| Crystal | Space group | System | Functional | Remark | Result |
|---|---|---|---|---|---|
| ordered GaP0.4As0.6 | Imm2, no. 44 | - | WC | - | harmonic mean of the directional hole effective masses 0.131 m₀ |
| ordered Ge0.25Si0.75O2 | Pmmm, no. 47 | -0.5% [001] uniaxial strain | DFT (PBE) | - | harmonic mean of the directional hole effective masses 1.311 m₀; elastic strain energy 0.310 meV/atom; σ (uniaxial, tension positive) -2.304 GPa |
| GeSiN2O | Cc, no. 9 | +1% [010] uniaxial strain | GLLB-SC | doubtful | harmonic mean of the directional hole effective masses 5.241 m₀ |
| InGa4AlP6 | Cm | +1.5% biaxial strain in the (100) plane, other dimensions held | DFT (PBEsol) | - | harmonic mean of the directional hole effective masses 0.252 m₀; elastic strain energy 5.353 meV/atom; mean biaxial stress (tension positive) 2.776 GPa |
| ScGa2Al3N6 | P3m1 | - | DFT (PBEsol) | - | harmonic mean of the directional hole effective masses 0.708 m₀ |
| TiSi2O6 | C2 | - | DFT (PBEsol) | - | harmonic mean of the directional hole effective masses 2.709 m₀ |
| ordered Sn0.5Si0.5C | P-4m2, no. 115 | constrained to the GeSiC2 lattice | DFT (PBEsol) | - | harmonic mean of the directional hole effective masses 0.420 m₀ |
| SrZrO2Br2 | P4mm | - | PBE+rVV10L | - | harmonic mean of the directional hole effective masses 1.518 m₀ |
| ordered Zn0.5Cd0.5SiO3 | Cm, no. 8 | (010)-plane biaxial strain: -1.5% | PBE+D3 | doubtful | harmonic mean of the directional hole effective masses 0.928 m₀ |
| Sr2InTaN4 | C2/m, no. 12 | - | DFT (PBE) | - | harmonic mean of the directional hole effective masses 0.474 m₀ |
| ScPS4 | I-4, no. 82 | - | r2SCAN meta-GGA | doubtful: it relaxed to a cell whose proportions differ from the given one's by over 8% | harmonic mean of the directional hole effective masses 1.645 m₀; single-crystal elastic constant C11 29.55 GPa; single-crystal elastic constant C12 14.56 GPa; single-crystal elastic constant C13 11.95 GPa; single-crystal elastic constant C33 15.85 GPa |
| ordered Ba0.5Sr0.5HfO3 | P4/mmm, no. 123 | at 12 gigapascals | DFT (PBE) | doubtful | harmonic mean of the directional hole effective masses 1.099 m₀ |
| InB2P3 | R3 | +2% biaxial strain in the (11-20) plane | DFT (PBE) | doubtful: the gap is so narrow that the bands may be inverted | harmonic mean of the directional hole effective masses 0.359 m₀ |
| ordered Al0.5In0.5GaO3 | P-3m1, no. 164 | - | DFT (PBEsol) | - | harmonic mean of the directional hole effective masses 1.626 m₀; modulus of rigidity (Hill average) 76.40 GPa; modulus of elasticity (Hill average) 203.0 GPa; single-crystal elastic constant C11 296.6 GPa; single-crystal elastic constant C12 188.4 GPa |
| Ge2Sc2Te5 | P-3m1, no. 164 | - | rVV10 | - | harmonic mean of the directional hole effective masses 0.815 m₀; modulus of rigidity (Hill average) 20.82 GPa; modulus of elasticity (Hill average) 52.36 GPa; single-crystal elastic constant C11 74.90 GPa; single-crystal elastic constant C12 20.25 GPa |
| gamma-Si3N4 | - | - | DFT (PBE) | doubtful | harmonic mean of the directional hole effective masses 0.775 m₀ |